{"formula": "LaLuV₂O₈", "sg": "I4̄m2", "case": "+1% biaxial strain in the (001) plane, other dimensions held", "xc": "r2SCAN", "energy relative to the unstrained cell [meV/atom]": 2.295, "mean in-plane stress, positive in tension [GPa]": 2.545}
{"formula": "Na₃ZnF₆", "sg": "R3", "xc": "PBEsol", "bulk modulus [GPa]": 45}
{"formula": "Na₂MgSiTe₄", "sg": "I4̄", "xc": "PBEsol", "mean electron mass [m_e]": 0.63}
{"formula": "SnHg₂TeSSe", "sg": "P2₁", "xc": "PBEsol", "shortest distance from S to its first shell of neighbours [Å]": 2.481, "longest distance from S to its first shell of neighbours [Å]": 2.655}
{"formula": "TiPt₂S₃Se₃", "sg": "Cm", "case": "on the lattice of HfPt2S3Se3", "xc": "HSE06+D3(BJ)", "computed smallest direct gap [eV]": 1.070}
{"formula": "InAuNiSn", "sg": "P3m1", "case": "-0.75% biaxial strain in the (11-20) plane", "xc": "PBEsol+DMFT", "largest lasting moment of a d shell in the paramagnet [μB]": 0.055, "largest instantaneous moment of a d shell [μB]": 0.959, "mass enhancement of the quasiparticles": 1.125}
{"formula": "Ba₂Cd₆BiSb", "sg": "Amm2", "xc": "HISS", "computed band gap [eV]": 0.00}
{"formula": "Sc₃HfZr₂Ni₆", "sg": "C2/m", "xc": "LDA", "remark": "doubtful: the cells may differ in a second way, such as a distortion that only some of them made, so their differences needn't come from the stated change", "density of states within about 0.4 eV of the Fermi level [states/eV per atom]": 0.902}
{"formula": "TiNb₃CN₃", "sg": "Pm3̄m", "xc": "rMS-RPBEl", "remark": "doubtful", "density of states within about 0.2 eV of the Fermi level [states/eV per atom]": 0.479}
{"formula": "Mg3SSe2", "sg": "Immm", "case": "at 2.5 GPa", "xc": "DD-RSH-CAM", "computed band gap [eV]": 3.23}
{"formula": "Sc₂ZrGaC", "sg": "P4/mmm", "xc": "BEEF-vdW", "lowest optical phonon at the zone centre (negative if imaginary) [cm⁻¹]": 129.9}
{"formula": "LiSr2AuO4", "sg": "P4/mmm", "xc": "HSE03+SOC", "elastic Debye temperature [K]": 368.9}
{"formula": "InAl3P3As", "sg": "P3m1", "xc": "SCAN+rVV10", "energy of formation [eV/atom]": -0.57}
{"formula": "Pb₇Si₃C₄", "sg": "R3m", "xc": "r2SCAN", "volume [Å³/atom]": 22.5}
{"formula": "HfZrTiSe₆", "sg": "P312", "xc": "OFR2", "computed smallest direct gap [eV]": 0.764}
{"formula": "Al5N2As3", "sg": "R3m", "case": "at 3 GPa", "xc": "PET-OMat-S (machine-learned potential)", "lowest optical phonon at the zone centre (negative if imaginary) [cm⁻¹]": 39.79}